formula  space group  theory  remark  result
ordered MgS<sub>0.25</sub>Te<sub>0.75</sub>  P3m1  r2SCAN+D3(BJ)  -  harmonic average of the effective mass of holes over crystal directions 0.576 m₀
Ba<sub>3</sub>Sc<sub>2</sub>Cu<sub>2</sub>O<sub>5</sub>Se<sub>2</sub>  I4/mmm  r²SCAN  -  harmonic average of the effective mass of holes over crystal directions 0.967 m₀
ZrGeO<sub>4</sub>  I4<sub>1</sub>md  GGA-PBEsol  -  harmonic average of the effective mass of holes over crystal directions 1.744 m₀
Cs<sub>2</sub>Li<sub>4</sub>Br<sub>5</sub>Cl  I-42m  GGA-PBEsol  doubtful  harmonic average of the effective mass of holes over crystal directions 1.588 m₀
ordered TiPtSn<sub>0.5</sub>Si<sub>0.5</sub>  R3m  r²SCAN  -  harmonic average of the effective mass of holes over crystal directions 0.723 m₀
Au2ZnSiTe4  I-4  r2SCAN+rVV10  doubtful: the gap is so narrow that the bands may be inverted  harmonic average of the effective mass of holes over crystal directions 0.062 m₀
InPS<sub>3</sub>Se  P1  N12  -  harmonic average of the effective mass of holes over crystal directions 0.882 m₀; shear modulus (VRH average) 11.45 GPa; E<sub>Hill</sub> 27.75 GPa; isotropic Poisson ratio (VRH) 0.212; isotropic aggregate V<sub>P</sub> 3.017 km/s
Ag2Hg2P2Se3S5  P1  GGA-PBEsol  -  harmonic average of the effective mass of holes over crystal directions 0.784 m₀; shear modulus (VRH average) 17.40 GPa; E<sub>Hill</sub> 44.94 GPa; ω<sub>max</sub>(Γ) of the simulation cell 518.9 cm⁻¹; ΔE<sub>mix</sub> vs. Pc AgHgPS<sub>4</sub> and Pc AgHgPSe<sub>4</sub> 0.293 meV atom⁻¹; isotropic Poisson ratio (VRH) 0.292